DFT results

* TlFeSe2 (space group C2/m): r2SCAN+rVV10 mass density 6.70 g/cm3, formation energy ΔEcp relative to the most competing phases -71 meV per atom, cohesive energy of the solid 3.63 eV per atom
* ZnRh2O4 (space group Fd-3m): DD-r2SCANH with spin-orbit coupling computed band gap 2.82 eV; vs expt.: band gap = 2.2 eV (spinel, approximate)
* AlSe3Si (space group P-31m, #162): r2SCAN+D4 computed band gap 2.18 eV
* YSb3 (space group Pm-3m): DFT (r2SCAN) solar absorptivity of a planar surface 24 %, Q_LSP (−ε′/ε″) at 633 nm 0.82, optical reflectivity at a wavelength of 633 nm 77 %, luminous transmittance in daylight (10 nm film) 16 %
* Ag2As2CuK3 (space group C2/m, #12), gap: HSE06, wavelength: 589, thickness: 500: DFT (r2SCAN) computed Kane energy at the minimum direct band gap 1.64 eV
* AgRbSe (space group Pnma, #62): r2SCAN+rVV10 mass density 4.05 g/cm3, formation energy ΔEcp relative to the most competing phases 57 meV per atom, cohesive energy of the solid 2.98 eV per atom
* fluorite-type yttrium(II) hydride: DFT (r2SCAN) minimum over directions of the r2SCAN phonon-limited resistivity ρ at room temperature 15.97 uOhm cm
* LuReB4 (space group Cmmm): DFT-PBEsol heat of formation -0.62 eV per atom